Computed values

transition-state theory on rev-vdW-DF2//r2SCAN+rVV10 gives pentakis(dimethylamido)tantalum adsorbed on clean W(110) (A = 1.13 nm², P = 10 Pa) (remark: this method missed its lab check on desorption; the adsorbed molecule has a nearly broken bond) a log10(θ) at adsorption-desorption equilibrium for the intact molecule, 250 °C, reactions ignored of 0.0. transition-state theory on r2SCAN+rVV10 predicts that MoF6 adsorbed on Ru(0001) with a (2×2) overlayer of 0.25 ML O in hcp hollow sites (A = 1.01 nm², P = 10 Pa) (remark: not checked against measurements) has a log10(θ) at adsorption-desorption equilibrium for the intact molecule, 250 °C, reactions ignored of -1.1. transition-state theory on HSE06-D3(BJ)//r2SCAN+rVV10 gives bis(acetylacetonato)dicarbonylruthenium adsorbed on a full inhibitor layer of bis(dimethylamino)dimethylsilane (bound by SiMe2(NMe2)2 + H* → SiC4H12N* + C2H7N; 2.1 per nm²), less one molecule per cell, on non-crystalline SiO<sub>2</sub> with 4.1 surface OH groups per square nanometer (A = 1.45 nm², P = 10 Pa) (remark: not checked against measurements; one patch of a glass that a learned potential made; the reference layer relaxed to a lower form; the slab has a lower form; with estimated vibrations) a log10(θ) at adsorption-desorption equilibrium for the intact molecule, 250 °C, reactions ignored of -4.3. transition-state theory on rev-vdW-DF2//r2SCAN+rVV10 gives Mo(CO)6 adsorbed on a full inhibitor layer of trichloro(propyl)silane (bound by Si(nPr)Cl3 + H* → SiC3H7Cl2* + HCl; 2.6 per nm²), less one molecule per cell, on amorphous Si3N4 with 4.3 NH2 and 4.3 NH per nm² (1.16 nm² cell, gas at 10 Pa) (remark: not checked against measurements; one patch of a glass that a learned potential made; the slab has a lower form; with estimated vibrations) a log10(θ) at adsorption-desorption equilibrium for the intact molecule, 250 °C, reactions ignored of -9.1. transition-state theory on r2SCAN+rVV10 predicts that isopropoxodimethylaluminium adsorbed on a full inhibitor layer of aniline (bound by aniline + OH* → C6H6N* + H2O; 4.5 per nm²) on non-crystalline Al<sub>2</sub>O<sub>3</sub> with 7.2 surface OH groups per square nanometer (A = 1.11 nm², P = 10 Pa) (remark: not checked against measurements; one patch of a glass that a learned potential made; the slab has a lower form; with estimated vibrations) has a log10(θ) at adsorption-desorption equilibrium for the intact molecule, 250 °C, reactions ignored of -9.2. transition-state theory on optB88-vdW//r2SCAN+rVV10 predicts that tetrakis(ethylmethylamido)hafnium adsorbed on a full inhibitor layer of acetylacetone (enol) (bound by Hacac + OH* → C5H7O2* + H2O; 3.3 per nm²) on amorphous HfO2 with 6.7 OH per nm² (1.19 nm² cell, gas at 10 Pa) (remark: not checked against measurements; crowded by its periodic images; one patch of a glass that a learned potential made; with estimated vibrations) has a log10(θ) at adsorption-desorption equilibrium for the intact molecule, 250 °C, reactions ignored of -7.1. transition-state theory on r2SCAN+rVV10 gives SiH3(NSi2H6) adsorbed on clean (100)-oriented TiN surface (A = 1.16 nm², P = 10 Pa) (remark: not checked against measurements) a log10(θ) at adsorption-desorption equilibrium for the intact molecule, 250 °C, reactions ignored of 0.0. transition-state theory on optB88-vdW//r2SCAN+rVV10 gives H2 adsorbed on (110) face of molybdenum with a half monolayer of atomic oxygen adsorbed in threefold hollow positions (2×1 periodicity) (A = 1.12 nm², P = 10 Pa) (remark: not checked against measurements) a log10(θ) at adsorption-desorption equilibrium for the intact molecule, 250 °C, reactions ignored of -10.8. transition-state theory on r2SCAN+rVV10 predicts that HfCl4 adsorbed on a full inhibitor layer of hexanethiol (bound by HexSH → C6H13S* + ½ H2; 6.1 per nm²), less one molecule per cell, on clean Cu(111) (A = 1.48 nm², P = 10 Pa) (remark: not checked against measurements; with estimated vibrations) has a log10(θ) at adsorption-desorption equilibrium for the intact molecule, 250 °C, reactions ignored of -8.8. transition-state theory on optB88-vdW//r2SCAN+rVV10 gives BCl3 adsorbed on Si(100)-(2×1), with one H on each dimer atom (1.18 nm² cell, gas at 10 Pa) (remark: not checked against measurements) a log10(θ) at adsorption-desorption equilibrium for the intact molecule, 250 °C, reactions ignored of -8.6. transition-state theory on r2SCAN+rVV10 gives HfCl4 adsorbed on a full inhibitor layer of butylphosphonic acid (bound by BuPO3H2 + OH* → PC4H10O3* + H2O; 5.6 per nm²), less one molecule per cell, on Cu2O(100) with 5.6 bridging OH per nm² (a model of copper's native oxide) (1.43 nm² cell, gas at 10 Pa) (remark: not checked against measurements; the adsorbed precursor has a lower state, perhaps behind a barrier; the reference layer relaxed to a lower form; with estimated vibrations) a log10(θ) at adsorption-desorption equilibrium for the intact molecule, 250 °C, reactions ignored of -8.6. transition-state theory on optB88-vdW//r2SCAN+rVV10 predicts that TiCl4 adsorbed on a full inhibitor layer of aniline (bound by aniline + OH* → C6H6N* + H2O; 2.7 per nm²) on amorphous TiO2 with 4.1 OH per nm² (1.46 nm² cell, gas at 10 Pa) (remark: not checked against measurements; one patch of a glass that a learned potential made; with estimated vibrations) has a log10(θ) at adsorption-desorption equilibrium for the intact molecule, 250 °C, reactions ignored of 0.0.